| compound | symmetry | case | functional | remark | result |
|---|---|---|---|---|---|
| Pb2ZrTiO6 | R3m | interstitial Ag | HSE06 hybrid DFT | this charge state isn't settled | shortest Ag–O bond length, q = +6 1.98 Å; shortest Ag–O bond length, q = +5 1.98 Å; shortest Ag–O bond length, q = +3 1.98 Å; shortest Ag–O bond length, q = +2 2.13 Å; shortest Ag–O bond length, q = +1 2.25 Å; shortest Ag–O bond length, q = -1 2.30 Å |
| InAl3P4 | P-43m | Zr on In's site, an ordered alloy | r2SCAN meta-GGA | - | number of unpaired spins in charge state +1 0.0; number of unpaired spins in charge state 0 1 |
| In-adatom-stabilized clean InN(0001)-(2×2) surface | - | neutral Be atom on In's site, 1.30 nm² slab cell | r2SCAN+rVV10 | the polar slab has an unscreened field; the reference's carrier lies at the surface, so it depends on that one's depth | Bader charge of the Be atom (in the top atomic layer (a site that bears an adatom)) 1.72 e; Bader charge of the Be atom (in the top atomic layer (a threefold site)) 1.73 e; net Bader charge on the Be atom in the third atomic layer 1.74 e; Bader charge of Be in layer 5 1.74 e |
| (100) surface of Si0.5Ge0.5 with each dimer capped by OH at silicon and H at germanium, the groups alternating sides along the row | - | C atom (in C2H5; bonded to 3 H and C) of reacted ZnEt2 (split into C2H5Zn (on Ge and O) and C2H5 (on Si)), adsorbed at a surface density of 0.82 × 10¹⁴ per cm² | PBEsol ΔSCF on r2SCAN+rVV10 geometries | its lab check passed, but had no case like this; one random arrangement of the alloy; other products may be lower | C 1s core-level binding energy (CLBE, from the surface's pre-adsorption vacuum level, aligned to one measured peak) 289.02 eV |